First-principles data

Calculations on the (010) surface of SrCuBiS3 (P21/m) (7.9 Å film) with HSE (remark: doubtful: it includes the strain energy of another functional's geometry) yield a surface energy γ of 0.51 J m⁻².

With r²SCAN, we obtain for the Mg$_{2}$Sc$_{2}$MnS$_{6}$ (110) surface (No. 12) (film 15.7 angstroms in thickness) a surface energy γ of 0.81 J m⁻².

With HSE, we obtain for the Mg$_{3}$Ga (0001) surface (No. 166) (film 9.9 angstroms in thickness) (remark: doubtful: it includes the strain energy of another functional's geometry) a surface energy γ of 0.58 J m⁻².

With vdW-DF-C09, we obtain for the ZrVGe (001) surface (No. 139) (film 21.6 angstroms in thickness) (remark: doubtful: it includes the strain energy of another functional's geometry) a surface energy γ of 2.13 J m⁻².

Calculations on the (110) surface of Ba2LaAu (P4mm) (5.5 Å film) with HSEsol+SOC (remark: doubtful: it includes the strain energy of another functional's geometry) yield a surface energy γ of 0.46 J m⁻².

Calculations on the ZrCuAl (10$\bar{1}$0) surface (No. 189) (film 22.7 angstroms in thickness) with HSE (remark: doubtful: it includes the strain energy of another functional's geometry) yield a surface energy γ of 2.19 J m⁻².

With SevenNet-0 (machine-learned potential), we obtain for the eta-Mn$_{3}$N$_{2}$ (110) surface (No. 139) (film 4.0 angstroms in thickness) (remark: not the ground state) a surface energy γ of 0.64 J m⁻².

With GGA-PBEsol, we obtain for the In$_{3}$BAs$_{2}$Sb$_{2}$ (010) surface (No. 8) (film 4.2 angstroms in thickness) a surface energy γ of 0.41 J m⁻².

Calculations on the IrRhCo$_{2}$ (100) surface (No. 119) (film 5.4 angstroms in thickness) with HSEsol (remark: doubtful: it includes the strain energy of another functional's geometry) yield a surface energy γ of 2.28 J m⁻².

With GGA-PBEsol, we obtain for the MnFeSi (10$\bar{1}$0) surface (No. 189) (film 10.9 angstroms in thickness) a surface energy γ of 2.75 J m⁻².

Calculations on the Ruddlesden-Popper Sr$_{2}$TiO$_{4}$ (100) surface (No. 139) (film 5.8 angstroms in thickness) with r²SCAN+SOC yield a surface energy γ of 1.23 J m⁻².

With optB86b-vdW, we obtain for the Mg$_{8}$Bi (101) surface (No. 139) (film 12.1 angstroms in thickness) (remark: doubtful: it includes the strain energy of another functional's geometry) a surface energy γ of 0.76 J m⁻².

With GGA-PBEsol, we obtain for the (111) surface of Rb2NbCl6 (Fm-3m) (23.0 Å film) a surface energy γ of 0.07 J m⁻².

With HSE, we obtain for the Au$_{4}$Cu$_{2}$Zn$_{3}$ (001) surface (No. 12) (film 17.7 angstroms in thickness) (remark: doubtful: it includes the strain energy of another functional's geometry) a surface energy γ of 0.86 J m⁻².

With SevenNet-l3i5 (machine-learned potential), we obtain for the (110) surface of LaYRuCu (F-43m) (7.3 Å film) a surface energy γ of 0.64 J m⁻².

With r²SCAN, we obtain for the YNiGa$_{2}$ (001) surface (No. 63) (film 9.9 angstroms in thickness) a surface energy γ of 1.61 J m⁻².